Simulation summary

formula & case & method & remark & result \\
\hline
N_O in amorphous In-Ga-Zn-O (In:Ga:Zn = 1:3:2) & at an O site originally bonded to Ga at 1.84 Å, Zn at 1.89 Å, In at 2.16 Å & HSE & a learned potential made the glass; not checked against measurements, and a related check on crystals missed; a single hole may be bound too weakly; one site in one model; may include the glass's own relaxation & effective U parameter (correlation energy) 0.69 eV \\
gallium zinc oxide (amorphous, 1 Ga per 2 Zn) & O atom (bonded to 1 Ga and 3 Zn; 3.27 Å from the defect) at interstitial H (charge +1; as a hydroxyl; nearest metals Zn at 2.5 Å, Zn at 2.5 Å, Zn at 2.5 Å, Zn at 2.9 Å and Ga at 2.9 Å) & LAK on r2SCAN geometries & such values missed their lab check; a learned potential made the glass & oxygen-17 quadrupolar coupling C_Q -2.18 MHz \\
hydroxylated monoclinic HfO₂(1̄11) surface (2.3 terminal OH/nm², 2.3 bridging OH/nm²) & I atom (in HfI3; bonded to Hf, and to Hf of the surface; accepting 2 H bonds from O; one of 2 alike) of the adsorbed product of the step O-H* + HfI4 → O-HfI3* + HI, coverage 0.76 per nm² & r2SCAN ΔSCF on r2SCAN+rVV10 geometries & its lab check passed, but had no case like this; the product may have lower forms & iodine 3d5/2 ionisation energy referred to the adsorbate-free surface's vacuum level after calibration against a single measured line 624.06 eV \\
polar orthorhombic (Pca21) ZrO2 with uncompensated vacancies on 6.25% of the O sites & stress-free, Zr32O60 cell & DFT-LDA & not checked against measurements & lattice parameter a 5.213 angstrom; lattice constant b 5.021 angstrom; c-axis lattice parameter 4.980 angstrom \\
SiCl4 adsorbed on bare amorphous Al2O3 & coverage 0.90 per nm², reacted: split into SiCl2 (on O) and 2 × Cl (on Al), 2 Si-Cl bonds opened & r2SCAN+rVV10 & not checked against measurements; one small patch, and a learned potential made the glass; other products may be lower & E_ads for reactive adsorption from the gas phase (negative if exothermic) -3.03 eV \\
In₂O₃ (cubic, Ia-3) with 6.25% W occupancy of the In sublattice (1.9×10²¹ cm⁻³) & periodic array of neutral dopants, site beside 6 O, at the undoped r2SCAN lattice, site symmetry 2, no spin-orbit coupling & LAK on r2SCAN geometries & not checked against measurements; another form is close in energy, and other methods may prefer it & mean energy of the minority-spin W d level in the conduction band (above the valence band edge) 5.42 eV; bottom of the minority-spin W d level in the conduction band (above the valence band edge) 4.90 eV; top of the minority-spin W d level in the conduction band (above the valence band edge) 6.34 eV; filling of the minority-spin CB level with W d character 0.0 %; share on W of the minority-spin W d level in the conduction band 51 % \\
aqueous-phase reaction of SiH(OH)₂–OSiH₃ (HSQ cluster model) with HF plus H₃O⁺ that breaks the Si–O bond & 3 further explicit waters, etchant at 1 mol/L, its parts already together, associative path & ωB97M-V/SMD//B3LYP-D4 & this method missed its lab check & gas-phase electronic contribution to ΔG‡ at 25 °C -25.8 kJ mol⁻¹; implicit solvation contribution to the free energy barrier at 25 °C 15.9 kJ mol⁻¹; zero-point correction to the Gibbs free energy barrier at 25 °C 14.4 kJ mol⁻¹; finite-temperature enthalpy correction to the Gibbs free energy barrier (without ZPVE) at 25 °C -1.2 kJ mol⁻¹; activation entropy term −TΔS‡ at 25 °C 55.6 kJ mol⁻¹ \\
Cu₂O(100) with 5.6 bridging OH/nm² (model of native copper oxide) & reaction O-[C3H9Si]* + MoCl5 → O-MoCl4* + [C3H9Si]Cl at a full inhibitor layer of (dimethylamino)trimethylsilane (bound by SiMe3(NMe2) + H* → SiC3H9* + C2H7N; 2.8 per nm²), less one molecule per cell,, 1.43 nm² cell, gas at 10 Pa & transition-state theory on r2SCAN+rVV10 & not checked against measurements; an unconfirmed saddle; with estimated vibrations & log10 of the prefactor of the reaction from the adsorbed state in s⁻¹ at 400 °C 12.9; log10[k(400 °C)/s⁻¹] for the adsorbed precursor state reacting -5.2 \\
single Al adatom at a close-packed step of Cu(100) & - & transition-state theory on RPBE with r2SCAN+rVV10's prefactor & the same calculation in r2SCAN+rVV10 missed its lab check on barriers & k_terrace per path for hopping (T = 25 °C) 34000 s⁻¹; k_terrace per path for hopping (T = 100 °C) 1.6e+06 s⁻¹; k_terrace per path for hopping (T = 250 °C) 1.2e+08 s⁻¹; k_terrace per path for hopping (T = 400 °C) 1.4e+09 s⁻¹ \\
HBr/a-InGaZnO₄ (coverage 3.4 nm⁻², clean starting surface) & 1.16 nm² cell & r2SCAN+rVV10 & a rebuilt layer, which a real surface needn't reach; one patch of a glass that a learned potential made & broken back-bond count per simulation cell 4 \\
oxygen vacancy (V_O) close to the interface between amorphous Al₂O₃ and amorphous SiO₂ & 5.2 Å into the amorphous Al2O3 from interface 1, at a site bonded to 4 Al & HISS & one site in one model; a nearby site is lower; a lower state of another sort isn't counted; includes a wider rearrangement of the stack; a lower structure may be missing; the same calculation in HSE06 missed its lab check & trap energy ET − EV for the +2/0 transition, with respect to the a-Al₂O₃ valence band 4.97 eV \\
N/Al(110) with 17.8 N atoms nm⁻² adsorbed on the originally clean surface & reaction N(g) → N(surface), 0.90 nm² cell & rev-vdW-DF2//r2SCAN+rVV10 & r2SCAN+rVV10 missed its lab check; a rebuilt layer, which a real surface needn't reach & mean reaction energy between zero coverage and this coverage -7.43 eV \\
amorphous SiO₂ surface bearing 4.1 OH groups per nm² & reaction O-H* + MoO2Br2 → O-MoO2Br* + HBr at a full inhibitor layer of acetic acid (bound by AcOH + OH* → C2H3O2* + H2O; 3.4 per nm²), 1.45 nm² cell & rev-vdW-DF2//r2SCAN+rVV10 & not checked against measurements; one patch of a glass that a learned potential made; the slab has a lower form & transition-state level, with the zero of energy at the separated reactants 0.83 eV; activation energy from the adsorbed state 1.49 eV; change in transition-state energy due to the inhibitor (inhibited − uninhibited, most favorable site on each) 0.68 eV; reaction energy with the products still adsorbed, referenced to the separated reactants -0.14 eV; overall energy change of reaction from isolated reactants to isolated products 0.19 eV \\
second transition state in the aqueous cleavage of the Si-O bond of Si(OSiH3)F2-OSiH3 (a cluster model of SiO2) by HO2⁻ (keeping its O-O bond) & 3 further explicit waters, etchant at 1 mol/L, associative path; at this point: Si-O forms & ωB97M-V/SMD//B3LYP-D4 & - & Si-O Wiberg bond order (bond to the leaving group) 0.58; intrinsic atomic orbital partial charge on the central silicon atom 1.92 e; IAO charge q(O) of the leaving atom -1.00 e; Wiberg bond index (WBI) for the incipient Si–O bond 0.10 \\
wurtzite-type GaN with magnesium substituted on 6.25% and tungsten on 2.08% of the cation sites & stress-free, one quasi-random Ga44Mg3WN48 cell & r²SCAN & not checked against measurements & clamped static relative permittivity perpendicular to the c axis 10.01; εzz (static, z ∥ c) at constant strain 11.35 \\
thermal ALD of NiSi on Ni/Si-terminated NiSi(111) from Ni(dmap)2, then SiCl4, then H2 & doses: 10 Pa for 2 s then 100 Pa for 10 s then 100 Pa for 10 s, with 5 s purges, dmap: 1-dimethylamino-2-propoxide & a mean-field microkinetic model on rev-vdW-DF2 (worse than guessing on published processes) & this model missed its lab check; the precursor already loosens a ligand as it lands; the model has no sink for the precursor's carbon, so any that stays limits growth; saturation is unsure, as dense layers rebuild the surface; self-limited growth, off the film's composition; not yet steady & net areal density of Ni atoms added per cycle at 300 °C 0.45 atoms/nm²; net areal density of Si atoms added per cycle at 300 °C 0.00 atoms/nm² \\